Calculated properties

crystal & symmetry & case & method & remark & result \\
\hline
thallium(I) dihydrogen phosphate & P2$_{1}$/c, No. 14 & (100) surface, top layer a half layer of H, then O & DFT (r2SCAN) & - & surface energy 0.2 J/m² \\
barium tetratitanate & Pmmn, No. 59 & diffusion of interstitial barium, ion charge: 2, path: the easiest & r2SCAN on a learned potential's paths & - & migration barrier 3.22 eV \\
Mg$_{3}$CdTe$_{4}$ & P$\bar{4}$3m, No. 215 & magnesium vacancy & r2SCAN+rVV10 with HSE06 band edges & further charges may be stable & emission width at 300 K (electron capture at charge -1) 0.37 eV \\
dicopper oxide & Pn$\bar{3}$m, No. 224 & zinc-for-copper substitution, in the growth limit that most favours this defect & r2SCAN with HSE06 band edges & further charges may be stable & formation energy with Fermi level in mid gap 1.73 eV \\